First-principles data

Within HSE06+D3, TeOBr2 [Imm2, #44] is found to have a net magnetic moment μ of 0.00 μB per atom.

ThWN3 [Pm-3m, #221] was studied in r2SCAN, where its net magnetic moment μ equals 0.00 μB per atom.

Within r2SCAN+D4, Bi6PoTe2 [P-3m1] is found to have a net magnetic moment μ of 0.00 μB per atom.

InAlO3 [C2/m, #12] was studied in r2SCAN, where its net magnetic moment μ equals 0.00 μB per atom.

Mn3FeCrS5 [P3m1, #156] was studied in r2SCAN, where its net magnetic moment μ equals 0.00 μB per atom.

AgGe2AsP2 [Cmc2_1, #36] was studied in HSE06+D3, where its net magnetic moment μ equals 0.00 μB per atom.

Within r2SCAN, K2HgCd3Te5 [P-1, #2] is found to have a net magnetic moment μ of 0.00 μB per atom.

Be2Si2C3 [I-4m2, #119] was studied in HSE06, where its net magnetic moment μ equals 0.00 μB per atom.

Zn5Ga6O14 [P-1, #2] was studied in r2SCAN, where its net magnetic moment μ equals 0.00 μB per atom.

Within HSE06, B3 magnesium oxide is found to have a net magnetic moment μ of 0.00 μB per atom.

Within r2SCAN+rVV10, ZrNb2WO4(AsO4)4 [I4] is found to have a net magnetic moment μ of 0.00 μB per atom.

Within r2SCAN, Ti4GeN3 [P6_3/mmc, #194] is found to have a net magnetic moment μ of 0.00 μB per atom.

Gd2Y2O4TeCl2 [I4/mmm, #139] was studied in r2SCAN, where its net magnetic moment μ equals 0.00 μB per atom.

GdScWO6 [Pna2_1, #33] was studied in r2SCAN (remark: the magnetic order is undecided), where its net magnetic moment μ equals 0.00 μB per atom.

Ge2Po2Te3 [R-3m] was studied in r2SCAN+D4, where its net magnetic moment μ equals 0.00 μB per atom.

Within r2SCAN+rVV10, magnesium silver antimonide (MgAgSb) [I-4c2, #120] is found to have a net magnetic moment μ of 0.00 μB per atom.

Within r2SCAN+rVV10, tin monoxide (SnO) [Pca2_1, #29] is found to have a net magnetic moment μ of 0.00 μB per atom.

Within r2SCAN+rVV10, NaSbTeSe [R3m, #160] is found to have a net magnetic moment μ of 0.00 μB per atom.

CaCu2Ga8 [I4/mmm] was studied in r2SCAN, where its net magnetic moment μ equals 0.00 μB per atom.

Ga10WO15Se2 [Pm, #6] was studied in HSE06+D3, where its net magnetic moment μ equals 0.00 μB per atom.

C22H3 [P-1] was studied in r2SCAN+rVV10, where its net magnetic moment μ equals 0.00 μB per atom.

Within r2SCAN, Cs8CdIn10 [P4/nnc] is found to have a net magnetic moment μ of 0.00 μB per atom.

Within r2SCAN, KBa2P [R-3m, #166] (remark: the magnetic order is undecided) is found to have a net magnetic moment μ of 0.18 μB per atom.

Within r2SCAN, PbTbF5 [P3m1, #156] (remark: 4f moments left out) is found to have a net magnetic moment μ of 0.00 μB per atom.